DFT results

γ-Si3N4 (Fd-3m, No. 227) by GFN1-xTB (tight binding) => ΔE (vs. P63/m phase) 68.29 meV/atom